Simulation summary

Within HSE, cesium rubidium iron fluoride (Cs2RbFeF6) (Fm-3m) is found to have a largest spin moment on one atom of 4.270 μB.
A substitutional palladium impurity at the silver site in intermetallic AuAg2 (I4/mmm) (1 in 18) was studied in r2SCAN+SOC (remark: doubtful), where its density of states within about 0.4 eV of the Fermi level equals 0.239 states/eV per atom.
The (11-20) surface plane of zirconium niobium aluminum carbide (ZrNb3Al2C2) (P3m1) (7.8 Å film) was studied in HSE, where its density of states within about 0.2 eV of the Fermi level equals 0.387 states/eV per atom.
Within r2SCAN+rVV10, the (110) surface plane of intermetallic Sc3Ru2Co (P4/mmm) (8.9 Å film) is found to have a density of states within about 0.2 eV of the Fermi level of 0.918 states/eV per atom.
A 2D sheet of SnGeS2Se2 (P2_1/m) (1 layer) was studied in HSE (remark: doubtful), where its ionization potential equals 6.71 eV.
molybdenum vanadium telluride (MoVTe4) (Cm) was studied in vdW-DF2 (remark: doubtful: it includes the strain energy of another functional's geometry), where its energy of formation equals 0.03 eV per atom.
intermetallic Ni3AuSn2Bi (P1) was studied in HISS, where its calculated band gap equals 0.00 eV.
A (100) thin film of strontium copper arsenide (SrCu2As2) (about 11 Å thick (on the ordered crystal's own axes)) was studied in TASK, where its work function equals 3.53 eV.
FeSN (Pmn2_1) was studied in r²SCAN (remark: doubtful: the cell and its end members may not have kept one structure), where its energy of mixing from FeN2 and FeS2 in the Pnnm structure equals 126.1 meV/atom.
Within r²SCAN, the (010) surface plane of intermetallic Ca2Cu2Ga (C2/c) (5.6 Å film) is found to have a work function of 2.89 eV.
A substitutional oxygen impurity at the boron site in manganese boride (Mn2B) (I4/mcm) (12.5% O) was studied in HSE, where its density of states within about 0.4 eV of the Fermi level equals 0.548 states/eV per atom.
Within r2SCAN+SOC, Ga substituting for Pd (site 1 of 4) in Pd20Te7 (R-3) (1 in 20) is found to have a density of states within about 0.4 eV of the Fermi level of 0.426 states/eV per atom.